First-principles data

cubic SrTiO3 (Pm-3m) with La/(La+Sr) = 12.5% (2.1×10²¹ cm⁻³), neutral dopants arranged periodically, fixed undoped r2SCAN cell, without spin-orbit interaction | r2SCAN meta-GGA (remark: not checked against measurements; forms that distort the whole host were lower) | mean energy of the La f level in the conduction band (above the valence band edge) 4.96 eV | bottom of the La f level in the conduction band (above the valence band edge) 4.59 eV | top of the La f level in the conduction band (above the valence band edge) 5.09 eV | filling of the La f level in the conduction band 0.0 % | share on La of the La f level in the conduction band 78 %